{"formula": "hexagonal Al2Pt3Sr", "sg": "P6/mmm, hexagonal", "xc": "r2SCAN meta-GGA", "magnetic moment per atom [μB/atom]": 0.0}
{"formula": "monoclinic V2MgCuO7", "sg": "Cc, monoclinic", "xc": "r2SCAN meta-GGA", "magnetic moment per atom [μB/atom]": 0.0}
{"formula": "Ag3NbTe2Se2", "sg": "Cmm2", "xc": "r2SCAN+rVV10", "magnetic moment per atom [μB/atom]": 0.0}
{"formula": "orthorhombic SnCu2Se2S", "sg": "Cmc2_1, orthorhombic", "xc": "r2SCAN+rVV10", "magnetic moment per atom [μB/atom]": 0.0}
{"formula": "CoTe", "sg": "P63/mmc", "xc": "r2SCAN+rVV10", "magnetic moment per atom [μB/atom]": 0.0}
{"formula": "Mn2Ge3O8", "sg": "C2/m", "xc": "HSE06 hybrid DFT", "magnetic moment per atom [μB/atom]": 0.0}
{"formula": "orthorhombic MgBa2P2", "sg": "Cmc2_1, orthorhombic", "xc": "r2SCAN+rVV10", "magnetic moment per atom [μB/atom]": 0.0}
{"formula": "CoP2", "sg": "P21/c", "xc": "r2SCAN meta-GGA", "magnetic moment per atom [μB/atom]": 0.0}